DFT results

| formula | symmetry | system | theory | remark | result | experimental value |
|---|---|---|---|---|---|---|
| CuAlSnSe4 | I-4 | +2% biaxial strain in the (001) plane, other dimensions held | LDA | without LO-TO splitting | highest zone-center phonon frequency 341 cm⁻¹ | - |
| cubic TaMoCo4 | F-43m, #216 | lattice fixed to that of HfMoCo4 | MS-PBEl | - | net magnetic moment 1.1 μB per atom | - |
| cubic AlVO4 | F-43m, #216 | - | LDA | - | volume 21 Å³ per atom | - |
| tetragonal Ti2PdIn | P4/mmm, #123 | - | SevenNet-l3i5 (machine-learned potential) | without LO-TO splitting | highest zone-center phonon frequency 224 cm⁻¹ | - |
| orthorhombic LaNi2AsN | Cmcm, #63 | - | r2SCAN+rVV10 | - | density of states within about 0.4 eV of the Fermi level 0.658 states/eV per atom | - |
| orthorhombic CaTiO3 | Pnma, #62 | - | r2SCAN | - | theoretical band gap 2.8 eV | band gap = 3.5 eV (powder) |
| PdNi3Si4 | Amm2 | +1% biaxial strain in the (100) plane | SevenNet-0 (machine-learned potential) | - | volume 12 Å³ per atom | - |
| Sr2CuSi | R3m | on the lattice of Sr2CuGa | HISS | - | density of states within about 0.2 eV of the Fermi level 0.429 states/eV per atom; spin polarisation near the Fermi level 16.04 %; largest spin moment on one atom 0.063 μB | - |